CuSeO4 (C2/c) was studied in DFT-r2SCAN, where its K/μ equals 1.44, its speed of sound (longitudinal) equals 3.46 km s⁻¹, its S-wave velocity VS equals 2.08 km s⁻¹, its mean sound speed equals 2.30 km s⁻¹, its Debye temperature equals 282 K and its minimum lattice thermal conductivity equals 0.72 W m-1 K-1.
Within DFT-r2SCAN, LaPt₂AuSi (lanthanum platinum gold silicide) (P4/nmm) (remark: metallic, and in good metals electrons carry most of the heat) is found to have a K/μ of 5.46, a speed of sound (longitudinal) of 3.66 km s⁻¹, a S-wave velocity VS of 1.40 km s⁻¹, a mean sound speed of 1.59 km s⁻¹, a Debye temperature of 176 K and a minimum lattice thermal conductivity of 0.50 W m-1 K-1.
Hf2RhIn (P4/mmm) was studied in DFT-r2SCAN (remark: metallic, and in good metals electrons carry most of the heat), where its K/μ equals 2.41, its speed of sound (longitudinal) equals 4.05 km s⁻¹, its S-wave velocity VS equals 2.09 km s⁻¹, its mean sound speed equals 2.34 km s⁻¹, its Debye temperature equals 260 K and its minimum lattice thermal conductivity equals 0.64 W m-1 K-1.
intermetallic LaMg₄Zn₈ (I4/mmm) was studied in DFT-r2SCAN (remark: metallic, and in good metals electrons carry most of the heat), where its K/μ equals 1.40, its speed of sound (longitudinal) equals 4.93 km s⁻¹, its S-wave velocity VS equals 2.98 km s⁻¹, its mean sound speed equals 3.30 km s⁻¹, its Debye temperature equals 378 K and its minimum lattice thermal conductivity equals 0.90 W m-1 K-1.